We ran ωB97M-V/SMD//B3LYP-D4 with no outer waters on aqueous [Al(C6H4O2)(H2O)4]⁺ (octahedral, singlet, ligand bound by 2 phenolic O; ligand, in any protonation state: catecholate) and found that its lowest Wiberg bond order from Al to the ligand's phenolic O is 0.48, its highest Wiberg bond order from Al to the ligand's phenolic O is 0.49, its min. Al–O(aqua) Wiberg bond order (WBO) is 0.33 and its max. WBI(Al–OH2) is 0.35.